Calculated properties

formula	case	functional	calculated gap between the highest occupied and lowest unoccupied levels [eV]	total spin moment per cell [Bohr magnetons]	maximum spin magnetic moment on a single atom [Bohr magnetons]
B1 strontia	rubidium at the strontium position, 1/16 substitution	DD-PBE0	0.000	1	0.146